Simulation summary

Compound  Case  Method  Remark  E_ads − E_ads(clean surface), positive if weaker [eV]
SiCl on Si-precovered Mo(110) (16.9 Si/nm²)  1.12 nm² cell  RPBE//rev-vdW-DF2  the same calculation in rev-vdW-DF2 missed its lab check on clean surfaces; the surface itself rearranges; an adsorbed state may be short-lived  1.36